DFT results

According to DFT (r2SCAN), diffusion of Si along the Rh(111)–TaN(0001) coincidence boundary, with Ta-terminated WC-type TaN (near-coincidence 16:13 cell, rotated through 13.9°, TaN layer under 1.5% and 1.5% in-plane strain) (remark: this method missed its lab check; an idealized interface) has an energy of the substitutional Si above the most stable state of Si there of 0.00 eV.